First-principles data

Q: What does LDA+SOC give for LaZn2Al2 (space group I4/mmm)?
A: The mean density of states in a window of roughly ±0.2 eV centred on EF is 0.305 states/eV per atom.

Q: What does PBEsol+D3(BJ) give for AgSn2 (space group Fm-3m, #225) ((111) plane strained biaxially by +1.6%)?
A: The mean density of states in a window of roughly ±0.2 eV centred on EF is 0.457 states/eV per atom, the ⟨vF⟩ is 10.43 10⁵ m/s and the average in-plane stress (tensile positive) is -0.281 GPa.

Q: What does TPSS give for CoCuSn4 (space group P4/mmm)?
A: The mean density of states in a window of roughly ±0.2 eV centred on EF is 0.438 states/eV per atom.

Task: estimate the PBEsol result for VNb2 (space group I4/mmm, #139) (lattice fixed to that of VMo2).
Answer: mean density of states in a window of roughly ±0.2 eV centred on EF 1.347 states/eV per atom and ⟨vF⟩ 4.508 10⁵ m/s